DFT results

* Co3 Mn1 (P-6m2): DFT (PBEsol) (remark: doubtful) longitudinal speed of sound in a polycrystal 6.692 km/s, transverse speed of sound in a polycrystal 3.809 km/s, elastic Debye temperature 582.1 K
* Co1 Ru3 Sc4(100) surface (I4/mmm), 6.7 Å slab: r2SCAN meta-GGA net moment 0.28 μB/atom